WC run on CrB-type calcium monosilicide (remark: doubtful) finished: mean carrier speed at the Fermi energy = 3.505 10⁵ m/s